DFT results

- reduced-density amorphous InGaZnO4 (ρ = 5.53 g cm⁻³), 96 O atoms, defect-free, quenched sample 6: DFT (r2SCAN) (remark: not checked against measurements; a learned potential made the glass) mean O 1s core-level binding-energy shift in the initial-state approximation for the 6 sites coordinated by 3 In and 1 Zn, referenced to the mean of all O sites -0.09 eV, mean O 1s core-level binding-energy shift in the initial-state approximation for the 13 sites coordinated by 1 In and 2 Ga, referenced to the mean of all O sites 0.17 eV, site-averaged initial-state O 1s core-electron binding energy (CEBE) shift in the 1 In + 1 Ga + 1 Zn coordination environment (10 sites, zero at the mean of all O) -0.16 eV, site-averaged initial-state O 1s core-electron binding energy (CEBE) shift in the 1 In + 1 Ga + 2 Zn coordination environment (11 sites, zero at the mean of all O) 0.26 eV